DFT results

* magnesium cyanamide (MgCN2) (R-3m), (11-20)-oriented surface, slab thickness = 4.9 Å: PET-OMat-S (machine-learned potential) surface energy γ 0.75 J m⁻²
* PtPdNi2Si2 (P4mm), Cu_Ni, on 1 of 8 sublattice sites: r2SCAN+rVV10 energy of substitution 1.15 eV
* NaBiZr2O6 (R3), S_O (4-fold site), on 1 of 18 sublattice sites: r2SCAN+D3(BJ) energy of substitution 2.79 eV
* Ta2Fe3Sn (P6_3/mmc), V_Sn^{0}, 36-atom cell, μi = μi(pure element): DFT-PBEsol ΔEf 2.27 eV